Computed values

| Crystal | Case | Functional | Remark | C_Q (e²qQ/h) of ¹⁷O [MHz] | η (EFG) |
|---|---|---|---|---|---|
| amorphous form of InGaZnO₄ | O atom (bonded to 1 In, 1 Ga and 2 Zn; 3.90 Å from the defect) at interstitial H (charge -1; as a hydroxyl; nearest metals Ga at 2.6 Å, Zn at 2.6 Å, Zn at 2.8 Å, In at 2.9 Å and In at 3.1 Å) | DFT (r2SCAN) | such values missed their lab check; a learned potential made the glass; metals trap two of the electrons, and in HSE06 such forms are almost never as stable as charge +1 | 3.07 | 0.73 |